| Formula | Symmetry | System | Theory | Calculated largest spacing between adjacent energy levels near the Fermi level [eV] | Calculated electronic gap between occupied and empty levels [eV] |
|---|---|---|---|---|---|
| CdInSbSe | R3m | Zn substituting for Cd, 1 in 7 | PBE0 | 1.139 | 1.139 |